At the SevenNet-0 (machine-learned potential) level, Al2ScLuO6 in R32 shows a frequency of the lowest Γ-point optical mode (negative values denote imaginary frequencies) of -197.8 cm⁻¹.
At the WC level, SnIn5 in R32 (remark: doubtful: it includes the strain energy of another functional's geometry) shows a formation energy of 0.0 eV atom⁻¹.